First-principles data

| compound | symmetry | case | method | remark | result | observed |
|---|---|---|---|---|---|---|
| ordered MgS$_{0.2}$Se$_{0.8}$ | #71 | phosphorus-for-sulfur substitution, 1-in-7 replacement | HSE | - | a 3.844 Å; lattice parameter b 5.421 Å; lattice constant c 19.08 Å; mean dopant-site bond length (CN = 6) 2.690 Å; lattice volume change on a per-atom basis 0.278 % | - |
| In4PAsSb2 | I-42m | neutral As vacancy, 32-atom cell, from the pure elements | AM05 | doubtful: it includes the strain energy of another functional's geometry | formation energy E$_{f}$ 2.20 eV | - |
| P4 Sn3(11$\bar{2}$0) surface | #166 | 6.1 Å slab | r2SCAN+D3(BJ)-ATM | - | surface energy σ 0.65 J m-2 | - |
| Al1 O6 Ta2(100) surface | #136 | 7.0 Å slab | MACE-MPA-0 (machine-learned potential) | - | surface energy σ 1.02 J m-2 | - |
| Co2 Ni1 Ru1(11$\bar{2}$0) surface | #160 | 3.8 Å slab | GGA-PBEsol | - | magnetization M 1.08 μB/atom | - |
| S4 Tl4 Zr1 | #12 | phosphorus-for-sulfur substitution (2-fold site), 1-in-12 replacement | HSE | - | calculated maximum gap around the Fermi energy 1.364 eV; calculated highest occupied to lowest unoccupied eigenvalue gap 0.000 eV | - |
| Ba4 Cu1 Zn1 | #123 | - | optB86b-vdW | - | mean density of states in a window of roughly ±0.2 eV centred on E$_{F}$ 1.156 states/eV per atom | - |
| Ca1 Co1 H6 Na1(110) surface | #216 | 4.9 Å slab | HSEsol | - | calculated direct band gap 4.723 eV | - |
| B4 Y1 | #127 | bromine-for-boron substitution (site 2 of 3), doped with 6.25% bromine | LDA | - | mean density of states in a window of roughly ±0.4 eV centred on E$_{F}$ 0.222 states/eV per atom | - |
| Cs1 F4 Sb1(100) surface | #5 | 7.5 Å slab | GGA-PBEsol | - | E$_{vac}$ − E$_{VBM}$ 6.69 eV | - |
| As1 Ni2(111) surface | #225 | 6.2 Å slab | r²SCAN | - | mean nearest-neighbour distance 2.307 Å; film thickness (nucleus to nucleus) 3.759 Å; smallest interatomic separation 2.287 Å | - |
| ordered K$_{0.5}$Li$_{0.5}$Br(010) surface | #63 | 21.7 Å slab | HSE | - | E$_{vac}$ − E$_{VBM}$ 7.39 eV | - |
| ordered Ba$_{0.5}$Sr$_{0.5}$ZnSn(11$\bar{2}$0) surface | #164 | 6.9 Å slab | r2SCAN+SOC | - | vacuum work function 3.57 eV | - |
| ordered In$_{0.5}$Ga$_{0.5}$P$_{0.5}$Sb$_{0.5}$(100) surface | #25 | 18.9 Å slab | SOGGA | - | E$_{vac}$ − E$_{VBM}$ 4.38 eV | - |
| As1 Sb2 Y3 | #69 | - | GGA-PBEsol | - | Θ$_{D}$ (elastic) 291.4 K | - |
| Ca3 Gd4 O9 | #146 | - | HSE | - | calculated maximum gap around the Fermi energy 5.032 eV; calculated highest occupied to lowest unoccupied eigenvalue gap 5.032 eV; maximum spin magnetic moment on a single atom 6.917 μB | - |
| Al1 Ga5 Mn6 | #65 | - | GGA-PBEsol | - | volume per atom 12.7 Å3/atom | - |
| B2 Ca3 Pt6 Si1 | #12 | neutral calcium vacancy defect (16-fold site), 36-atom simulation cell, with respect to the elemental phases | N12 | doubtful: it includes the strain energy of another functional's geometry | formation energy E$_{f}$ 2.30 eV | - |
| La3IrIn3Sn2 | P31m | neutral La vacancy, 27-atom cell | r²SCAN | - | mean density of states in a window of roughly ±0.4 eV centred on E$_{F}$ 0.367 states/eV per atom | - |
| Ga1 Si3 W2 | #99 | neutral gallium vacancy defect, supercell size: 24 atoms | v2-sregTM | - | mean density of states in a window of roughly ±0.4 eV centred on E$_{F}$ 0.467 states/eV per atom | - |
| TaPt2 | I4/mmm | (001) surface, 12.6 Å film | HSEsol | - | vacuum work function 5.65 eV | - |
| C1 Ca1 O3 | #2 | - | HSE | - | formation energy -2.35 eV per atom | C1 Ca1 O3 (phase not stated): formation enthalpy = -1207.1 kJ/mol (298 K, polymorph not named, listed separately from calcite) |
| Co2 Si3 V1 | #160 | iridium-for-cobalt substitution (next to 5 Si and 3 V), 1-in-8 replacement | AM05 | doubtful: it includes the strain energy of another functional's geometry | substitutional energy 0.28 eV | - |
| graţianite (MnBi$_{2}$S$_{4}$) | - | neutral bismuth vacancy defect (7-fold site), supercell size: 28 atoms | MS1 | not the ground state | total magnetic moment per cell 17 μB; maximum spin magnetic moment on a single atom 4.407 μB | - |